First-principles data

Compound & Symmetry & Method & Remark & Result \\
\hline
Y$_{5}$Cu$_{4}$Ag & P4/mmm & r²SCAN & - & bandwidth of hyperbolic dispersion 0.00 eV; mean ε2 over 800–2500 nm (interband only, no Drude term) 30 \\
ScHf$_{2}$TiP$_{4}$ & P2/m & r²SCAN & metallic, and in good metals electrons carry most of the heat & bulk/shear modulus ratio 1.44; speed of sound (longitudinal) 5.89 km s⁻¹; transverse elastic wave velocity v$_{t}$ 3.54 km s⁻¹; average sound velocity 3.91 km s⁻¹; Debye temperature 449 K; κ$_{min}$ 1.1 W/m-K \\
RaSrZrSnO$_{6}$ & F-43m & r²SCAN & - & Sn–O nearest-neighbor distance 2.07 Å; Zr–O nearest-neighbor distance 2.09 Å; Ra–O nearest-neighbor distance 2.94 Å; Sr–O nearest-neighbor distance 2.94 Å \\
Ca$_{2}$Pt$_{3}$CuSb$_{4}$ & P-4m2 & r²SCAN & - & resistivity × MFP, worst axis 33.0 ×10⁻¹⁶ Ω m² \\
Pt$_{5}$Ga$_{2}$Al & Pbam & r²SCAN & - & real part of the dielectric function at 633 nm -6.0; ε″(633 nm) 26 \\
Cu$_{2}$Zn$_{7}$ & P-31m & r²SCAN & - & bulk modulus B$_{0}$ 108 GPa \\
KGaSi3O8 & P-1 & HSE06 & - & computed E$_{g}$ 6.51 eV \\
Sc10Ge3Si3 & P-62m & r²SCAN & - & number of interstitial electrons per formula unit 0.46 \\
KCN$_{4}$HO$_{5}$ & Cc & r2SCAN shifted to the HSE06 gap & - & real part of the refractive index for E ∥ c at 589 nm 1.54; n(589 nm) for E ⊥ bc 1.83; b-axis refractive index at 589 nm 1.83 \\
FeNi$_{6}$Ag & P4/mmm & r²SCAN & - & V$_{zz}$(Fe) -0.48 ×10²¹ V/m²; asymmetry parameter of the electric field gradient at Fe 0.00; V$_{zz}$(Ag) 0.16 ×10²¹ V/m²; asymmetry parameter of the electric field gradient at Ag 0.00 \\
Ca3Pt3Cu & Cmcm & r²SCAN & - & density of states at the Fermi energy including spin-orbit interaction 0.40 per eV per atom; cohesive energy per atom with spin-orbit coupling (SOC) 4.47 eV per atom \\
NbCoNiPt & Pmmm & r²SCAN & - & density of states at the Fermi energy including spin-orbit interaction 0.30 per eV per atom; cohesive energy per atom with spin-orbit coupling (SOC) 5.50 eV per atom \\